First-principles data

crystal  space group  case  theory  H − H(P-6m2) [meV/atom]
LaY  P63/mmc  at 4 GPa  PET-MAD-S 1.6 (machine-learned potential)  29.17
PtCo  Pm-3m  under an applied pressure of 4 GPa  PET-OMat-S (machine-learned potential)  104.4